DFT results

Formula & Symmetry & Case & Functional & Remark & Formation energy [eV] \\
\hline
Sc3InN4 & Cmmm & neutral N vacancy (next to 1 In and 5 Sc), 32-atom cell, from the pure elements & DFT (PBEsol) & - & 3.11 \\
GeSi & P3m1 & neutral Ge vacancy (VGe), Si-rich limit, 36-atom supercell & DFT (PBE) & doubtful & 3.18 \\
CCr$_{2}$Ge MAX phase & P6$_{3}$/mmc & neutral H interstitial defect (H$_\text{i}$), 32-atom cell, chemical potentials of the pure elements & DFT-LDA & doubtful: it includes the strain energy of another functional's geometry & 0.77 \\
BrCl$_{5}$RbTl$_{5}$ & Pmmm & neutral Cl vacancy (VCl) (site 1 of 3), 24-atom cell, chemical potentials of the pure elements & r2SCAN meta-GGA & doubtful: it includes the strain energy of another functional's geometry & 3.63 \\
GaSe & - & neutral Ga vacancy (VGa) (site 1 of 3) in a sheet, Ga-rich limit, 36-atom supercell & PET-OMat-S (machine-learned potential) & - & 1.70 \\
In$_{4}$SSe$_{3}$ & P3m1 & neutral Se vacancy (VSe) (site 2 of 3), 32-atom cell, chemical potentials of the pure elements & PBE+D3(BJ) & doubtful & 2.26 \\
Al$_{2}$InN$_{4}$Sc & P2/m & neutral Sc on the Al site (ScAl) (site 1 of 2), 32-atom cell, chemical potentials of the pure elements & DFT (PBEsol) & - & -1.31 \\
TiSnS2Se2 & P3m1 & neutral S-on-Sn antisite, 24-atom cell, from the pure elements & SevenNet-l3i5 (machine-learned potential) & doubtful: it includes the strain energy of another functional's geometry & 2.76 \\
SnHf3O8 & P3m1 & neutral O vacancy (site 4 of 4), 36-atom cell, from the pure elements & MACE-MPA-0+D3(BJ) (machine-learned potential) & - & 4.20 \\
HfN$_{3}$TiV & P3m1 & neutral vanadium vacancy (Vac$_\text{V}$), 24-atom cell, chemical potentials of the pure elements & r2SCAN meta-GGA & doubtful: it includes the strain energy of another functional's geometry & 1.30 \\
NiSi$_{4}$Ti & R-3m & neutral Si vacancy (VSi) (7-fold site), 24-atom cell, chemical potentials of the pure elements & WC & doubtful: it includes the strain energy of another functional's geometry & 1.76 \\
MoSi$_{6}$W$_{2}$ & C222 & neutral H interstitial defect (H$_\text{i}$), 36-atom cell, chemical potentials of the pure elements & DFT (PBE) & - & 2.11 \\
TiNi3-type Pd$_{3}$Th & - & neutral H interstitial defect (H$_\text{i}$), Pd-rich limit, 32-atom supercell & r2SCAN meta-GGA & - & 0.24 \\
Pt$_{4}$S$_{3}$Se$_{4}$Te & P3 & neutral Pt on the Se site (PtSe) (site 2 of 2), 36-atom cell, chemical potentials of the pure elements & rev-vdW-DF2 & doubtful: it includes the strain energy of another functional's geometry & 0.81 \\
cristobalite-type GeO$_{2}$ & P4$_{1}$2$_{1}$2 & neutral H interstitial defect (H$_\text{i}$), Ge-rich limit, 24-atom supercell & r2SCAN meta-GGA & doubtful: it includes the strain energy of another functional's geometry & 1.62 \\
Cd$_{2}$SSe & R3m & neutral S on the Se site (SSe) (site 2 of 2), 32-atom cell, chemical potentials of the pure elements & DFT (PBEsol) & - & -0.13 \\